Simulation summary

SnZrSc6O2 (Cm, No. 8) / AM05 / computed band gap 0.00 eV
MoFe2 (P6_3/mmc, No. 194), +0.75% biaxial strain in the (11-20) plane / DFT-PBEsol (remark: doubtful) / computed band gap 0.00 eV